First-principles data

With rVV10, we obtain for ScBi4SbTe9 [Cm] a ΔHf of -0.36 eV per atom.
Calculations on a neutral missing uranium atom (v_{U}) in Cs2UO2Cl4 [C2/m] (36-atom supercell, referenced to the pure elements) with MACE-MPA-0 (machine-learned potential) yield a defect formation enthalpy ΔHf of 13.89 eV.
With PBEsol, we obtain for Fe substituting for Mn (12-fold site) in Mn2Ge [I4/mmm] (12.5% Fe) a DOS near EF (about ±0.4 eV) of 0.871 states/eV per atom, a spin polarisation near the Fermi level of 11.07 %, a cell spin magnetic moment of 16.86 Bohr magnetons and a maximum local spin moment of 2.515 Bohr magnetons.
With TM, we obtain for a neutral Al interstitial in In3Al5P8 [R3m] (48-atom cell) (remark: doubtful) a cell spin magnetic moment of 0.135 Bohr magnetons and a maximum local spin moment of 0.004 Bohr magnetons.
Calculations on the (001) surface of MgZn2 [C2/c] (7.2 Å film) with LDA (remark: doubtful: it includes the strain energy of another functional's geometry) yield a specific surface energy of 0.59 J/m^2.
With r²SCAN, we obtain for a nitrogen substitutional on oxygen (N_{O}) (2-fold site) in Ni2V2O7 [C2/m] (substitution level 1/21) a cell spin magnetic moment of 11 Bohr magnetons and a maximum local spin moment of 1.658 Bohr magnetons.
With PBEsol, we obtain for a neutral missing indium atom (v_{In}) (site 1 of 6) in In6P2AsSb3 [Pmm2] (24-atom supercell, referenced to the pure elements) a defect formation enthalpy ΔHf of 3.84 eV.
Calculations on Ti3NbAl12 [Im-3m] with N12-SX yield a calculated energy gap of 0.00 eV.
Calculations on a boron substitutional on silicon (B_{Si}) in wurtzite-stannite Ag2ZnSiS4 (substitution level 1/4) with HSE06 yield a calculated widest gap in the density of states around EF of 2.408 eV and a calculated ε(lowest unoccupied) − ε(highest occupied) of 0.000 eV. In experiments on undoped Ag2ZnSiS4 (Pc), the optical gap is 3.28 eV.
With r²SCAN+D3(BJ), we obtain for W2Mo3S4Se6 [Cm] a ΔHf of -0.84 eV per atom.
Calculations on Cr5Fe3 [Cmmm] with r²SCAN+rVV10 yield an atomic volume of 11.3 Å³ per atom.
With AM05, we obtain for Ag5Se [P-62m] a DOS near EF (about ±0.2 eV) of 0.154 states/eV per atom.
Calculations on a (0001)-oriented slab of Mn3Fe (thickness ≈ 12 Å, indexed as {0001} in the underlying hexagonal cell, Sn substituted for the outermost Fe) with PBEsol yield a DOS near EF (about ±0.2 eV) of 1.185 states/eV per atom.
With HISS, we obtain for MgZn2S2Te [Imm2] a calculated minimum vertical band gap of 2.645 eV.
Calculations on CaY2Cu(1 1 0) [P4/mmm] (12.4 Å thick layer) with HSE06 yield a DOS near EF (about ±0.2 eV) of 0.698 states/eV per atom.
Calculations on the (001) surface of KMnO4 [Pnma] (11.1 Å film) with HSE06 yield a calculated minimum vertical band gap of 3.421 eV.